According to DFT-PBEsol, molybdenum(IV) selenide (MoSe$_{2}$) (Pa-3) (on the lattice of RuSe2) has a mean distance to the nearest neighbour of 2.446 Å and a mean distance from the Mo site to its 6 nearest neighbours of 2.446 Å.
At the PBE+D3(BJ) level, AsPN$_{2}$F$_{4}$ (Cm) shows a mean distance to the nearest neighbour of 1.635 Å and a β of the conventional cell of 90.16 °.
At the rev-vdW-DF2 level, GeSb2S2Te2 (R3m) (on the lattice of SnSb2S2Te2) shows a mean distance to the nearest neighbour of 2.840 Å and a mean distance from the Ge site to its 6 nearest neighbours of 2.920 Å.
At the DFT-r2SCAN level, Ti$_{4}$VN$_{5}$ (R-3m) (+2.25% biaxial strain in the (11-20) plane, other dimensions held) shows a mean distance to the nearest neighbour of 2.125 Å, a shortest distance from N to its first shell of neighbours of 2.112 Å and a longest distance from N to its first shell of neighbours of 2.172 Å.